{"formula": "aqueous Si–N cleavage of the Si(OH)2F-NHSiH3 cluster model of SiN_x with water as the reactant and H3PO4 as the promoter", "case": "3 further explicit waters, etchant at 1 mol/L, associative path", "xc": "ωB97M-V/SMD//B3LYP-D4", "remark": "this method missed its lab check; in ωB97M-V/SMD it lies below a neighboring minimum, so is no barrier from that side", "Gibbs energy ΔG of transition state 3 (hydrogen transfer step) with respect to infinitely separated reactants at 25 °C [kJ/mol]": 34.8}
{"formula": "aqueous Si–N cleavage of the SiF3-NHSiH3 cluster model of SiN_x with water as the reactant and HF as the promoter", "case": "3 further explicit waters, etchant at 1 mol/L, associative path", "xc": "ωB97M-V/SMD//B3LYP-D4", "remark": "this method missed its lab check; no saddle was found, so a constrained structure stands in for it", "free energy at 25 °C of the third activated complex (cleavage of the Si-N bond) with the separated reactants taken as zero [kJ/mol]": 3.9}